- alpha-aluminum(III) oxide, rhodium interstitial (Rh_i), charge state +2, total spin 1/2, approximate point group Ci (-1): DD-PBE0 on HSE06 geometries combined contribution of all aluminum atoms to the net spin magnetisation -0.01 electrons, combined contribution of all oxygen atoms to the net spin magnetisation 0.28 electrons, combined contribution of all rhodium atoms to the net spin magnetisation 0.72 electrons